Computed values

r2SCAN run on Sr2Bi2Ti2OF2 (space group I4/mmm) finished: atomic volume = 20.4 Å^3/atom
r2SCAN+rVV10 run on monoclinic N₂S₃O₂ (space group P2₁) finished: atomic volume = 17.0 Å^3/atom
r2SCAN+rVV10 run on orthorhombic Ca2Si (space group Pnma) finished: atomic volume = 27.2 Å^3/atom
r2SCAN run on rhombohedral lithium monoboride (LiB) (space group R3̄m) finished: atomic volume = 8.9 Å^3/atom
r2SCAN+rVV10 run on rhombohedral Na₂RuIrO₆ (space group R3) finished: atomic volume = 12.2 Å^3/atom
r2SCAN run on orthorhombic YIrSn (space group Pnma) finished: atomic volume = 21.2 Å^3/atom
r2SCAN+rVV10 run on tetragonal CsBaCl₃ (space group P4/mbm) finished: atomic volume = 39.1 Å^3/atom
r2SCAN+rVV10 run on AcCl2F (space group P63/mmc) finished: atomic volume = 25.6 Å^3/atom
r2SCAN+rVV10 run on monoclinic B₇Se₃ (space group C2/m) finished: atomic volume = 13.5 Å^3/atom
PBE run on tetragonal MgPt₂Cu (space group P4/mmm) finished: atomic volume = 14.8 Å^3/atom
r2SCAN run on YScPd (space group P-62m) finished: atomic volume = 23.1 Å^3/atom
r2SCAN+rVV10 run on orthorhombic Tl₂Mn₃Se₄ (space group C222) finished: atomic volume = 25.4 Å^3/atom
r2SCAN run on ThMn12-type ZrFe12 (space group I4/mmm) finished: atomic volume = 12.8 Å^3/atom
r2SCAN run on Gd2MgNi2 (space group P4/mbm) finished: atomic volume = 20.5 Å^3/atom
PBE run on Hf3Ru2Ge3 (space group Cmcm) finished: atomic volume = 17.4 Å^3/atom
r2SCAN run on trigonal CaMn₂As₂ (space group P3̄m1) finished: atomic volume = 21.6 Å^3/atom
r2SCAN run on tetragonal La₂Pt₂Sn (space group P4/mbm) finished: atomic volume = 24.8 Å^3/atom
r2SCAN run on orthorhombic HfTa₂Os₂B₂ (space group Cmmm) finished: atomic volume = 13.3 Å^3/atom
r2SCAN run on NaMn2As2 (space group P4/nmm) finished: atomic volume = 24.0 Å^3/atom
r2SCAN run on orthorhombic copper(II) tetracyanonickelate (CuNi(CN)₄) (space group Cmmm) finished: atomic volume = 17.1 Å^3/atom
r2SCAN+U run on rhombohedral NiCoFe₄O₈ (space group R3m) finished: atomic volume = 10.7 Å^3/atom
r2SCAN run on monoclinic PdSnF₈ (space group C2) finished: atomic volume = 12.8 Å^3/atom
r2SCAN+rVV10 run on trigonal Ba₄Ca₅P₆ (space group P31m) finished: atomic volume = 31.6 Å^3/atom
r2SCAN run on tetragonal Cs₂EuI₄ (space group I4/mmm) finished: atomic volume = 55.4 Å^3/atom